DFT results

[r2SCAN meta-GGA] LuNiAl2 (Cmcm) (remark: metallic, and in good metals electrons carry most of the heat): K/μ = 1.51, speed of sound (longitudinal) = 5.30 km/s, sound velocity vT (shear mode) = 3.14 km/s, mean sound velocity vm = 3.48 km/s, ΘD = 405 K, amorphous limit of the lattice thermal conductivity = 0.98 W/mK
[r2SCAN+rVV10] C5H7N2O3PZn (P21/c, no. 14): K/μ = 2.00, speed of sound (longitudinal) = 3.81 km/s, sound velocity vT (shear mode) = 2.09 km/s, mean sound velocity vm = 2.33 km/s, ΘD = 326 K, amorphous limit of the lattice thermal conductivity = 0.98 W/mK